According to ωB97X-D3(BJ), the gas-phase ligand-exchange reaction SiHCl3 + Zn(C2H5)2 → SiHCl2CH2CH3 + Zn(C2H5)Cl has an activation entropy ΔS‡ at 298 K and 1 bar for the singlet pathway from isolated reactants of -185.8 J/(mol K) and a vibrational zero-point component of Δ‡H on the singlet PES referenced to the separated reactants of 3.3 kJ mol⁻¹.
At the PBE0-D3(BJ)//ωB97X-D3(BJ) level, the gas-phase dissociative electron attachment e⁻ + MoF4Cl → MoF4 + Cl⁻ (remark: not checked against measurements) shows a 0 K thermochemical threshold energy of -0.87 eV.
According to PBEsol on r2SCAN geometries, an interstitial Tl impurity in carbon-doped silicon oxide (SiCOH) with 2 CH3 per 3 Si (Fermi level at mid-gap) (remark: not checked against measurements; the glass is a bond-switching model) has a stable charge state q of 1 e.
According to r2SCAN-D4//ωB97X-D3(BJ), the ionizing electron–RuH(PF3)4 collision in the gas phase that yields the RuH(PF3)3 cation, a neutral PF3 fragment and 2 free electrons (remark: not checked against measurements) has a 0 K thermochemical threshold energy of 9.14 eV.